DFT results

Q: What does r²SCAN give for LaCrOS2 (No. 62)?
A: The enthalpy of formation is -2.29 eV per atom.